Simulation summary

formula; system; theory; remark; net Bader charge of the C normalized to interface area [e/nm²]
the C54 TiSi2(001) / 6.8 C atoms per nm² / C54 TiSi2(001) junction; listed from the bottom up, close-packed rows parallel, with a the shortest axis and c the longest; r2SCAN meta-GGA; "an idealized interface; a lower structure may exist"; -17.9
fcc Cu(111) junction with an C areal density of 7.5 × 10¹⁸ m⁻² between the two Cu leads; listed from the bottom up, close-packed rows parallel, the two leads twinned; r2SCAN meta-GGA; "an idealized interface; a lower structure may exist"; -3.7
hcp Ru(0001) / 7.1 C atoms per nm² / fcc Rh(111) junction; listed from the bottom up, strained by up to 0.3%, close-packed rows parallel; r2SCAN meta-GGA; "an idealized interface; a lower structure may exist"; -5.0
junction of two bcc Mo(110) electrodes separated by C at 7.1 atoms per nm²; listed from the bottom up, close-packed rows parallel; r2SCAN meta-GGA; an idealized interface; -10.7
the hcp Ru(10-10) / 6.9 C atoms per nm² / hcp Ru(10-10) junction; listed from the bottom up, close-packed rows parallel; r2SCAN meta-GGA; an idealized interface; -5.8
junction of two bcc W(001) electrodes separated by C at 8.3 atoms per nm²; listed from the bottom up, close-packed rows parallel; r2SCAN meta-GGA; an idealized interface; -14.0
CsCl-type RuAl(110) / 12.7 C atoms nm⁻² / CsCl-type RuAl(110); listed from the bottom up, close-packed rows parallel; r2SCAN meta-GGA; "an idealized interface; a lower structure may exist"; -11.3
fluorite NiSi2(111)/NiSi2(111) interface (Si termination on both sides) with 8 × 10¹⁴ C atoms/cm²; listed from the bottom up, close-packed rows parallel, the two leads aligned; r2SCAN meta-GGA; "an idealized interface; a lower structure may exist"; -10.1